First-principles data

We ran r2SCAN on RbHgN3O6 in R3 and found that its formation enthalpy is -0.53 eV per atom.